DFT results

compound & symmetry & theory & polycrystalline transverse sound velocity [km s⁻¹] & Debye characteristic temperature from elastic data [K] \\
\hline
monoclinic Sn₂Ge₂Si₃C & Pm & SevenNet-l3i5 (machine-learned potential) & 2.325 & 277.4 \\
monoclinic Ti₂V₆C₄As₃P & Cm & PET-OMat-S (machine-learned potential) & 4.475 & 643.5 \\
Y6Cu2Zn3Ag & I4mm & PET-OMAD-S (machine-learned potential) & 2.211 & 264.6 \\
orthorhombic TaTi₂Fe₃As₃ & Amm2 & PET-OMat-S (machine-learned potential) & 2.732 & 380.2 \\